Compound & Case & Theory & Remark & Ec − ε(+/0) [eV] & Ec − ε(0/-) [eV] & ε(+/0) − Ev [eV] & ε(0/-) − Ev [eV] \\
\hline
substitutional N at the O site in low-density amorphous InGaZnO₄ (ρ = 4.75 g/cm³) & O site originally coordinated by Ga (1.86 Å) and three Zn (1.96, 2.00 and 2.07 Å) & HSE06 & a learned potential made the glass; not checked against measurements, and a related check on crystals missed; a single hole may be bound too weakly; one site in one model & 1.44 & 1.09 & 0.80 & 1.15 \\